DFT-PBEsol predicts that Mg2CuInS4 (space group I-42m) (remark: doubtful) has a total (electronic + ionic) dielectric constant of 9. DFT-PBEsol gives FrCsAt2 (space group P4/mmm) (biaxially strained by +0.8% in the (001) plane) a total (electronic + ionic) dielectric constant of 8. DFT-r2SCAN predicts that LaYO2H2 (space group P-4m2) (2/2 SL) has a total (electronic + ionic) dielectric constant of 17. DFT-PBEsol predicts that RbKS5 (space group Cm) (at 3 GPa) (remark: doubtful) has a total (electronic + ionic) dielectric constant of 7. DFT-PBEsol gives Ca2Al2Se5 (space group Ima2) (remark: doubtful) a total (electronic + ionic) dielectric constant of 16. DFT-PBEsol gives Na6O2S (space group P-31m) (remark: doubtful) a total (electronic + ionic) dielectric constant of 8. DFT-PBEsol predicts that B2AsP (space group P-4m2) (1/1 SL) (remark: doubtful) has a total (electronic + ionic) dielectric constant of 10. DFT-PBEsol predicts that Mg2CdZn2O5 (space group Imm2) (remark: doubtful) has a total (electronic + ionic) dielectric constant of 9. DFT-r2SCAN gives Mg2ZnCdTe4 (space group Pm) (+2.4% (001) biaxial strain, out-of-plane dimension fixed) a total (electronic + ionic) dielectric constant of 9. DFT-PBEsol predicts that YIn2GaN4 (space group P-42m) (remark: doubtful) has a total (electronic + ionic) dielectric constant of 13. DFT-PBEsol gives BaLaCuS3 (space group Cmcm) a total (electronic + ionic) dielectric constant of 15. DFT-r2SCAN gives Na2KPO4 (space group I-42m) a total (electronic + ionic) dielectric constant of 6. DFT-r2SCAN predicts that zinc sulfide (ZnS) (space group P63mc) (biaxially strained by +3% in the (0001) plane) has a total (electronic + ionic) dielectric constant of 9. In the lab, unstrained ZnS (sphalerite, F-43m) shows a static permittivity of 8.37 (298 K, at 10 kHz). DFT-PBEsol predicts that ordered Si0.5Ge0.5O2 (space group Cc) (biaxially strained by +0.8% in the (001) plane) has a total (electronic + ionic) dielectric constant of 5. r²SCAN+D3(BJ)-ATM predicts that zinc-blende boron phosphide (space group F-43m) (uniaxially strained by -1% along [110]) has a total (electronic + ionic) dielectric constant of 9. In experiments on unstrained BP (cubic, F-43m), the static permittivity is 11 (298 K). DFT-r2SCAN predicts that Na3LiSn2O6 (space group P1) has a total (electronic + ionic) dielectric constant of 7.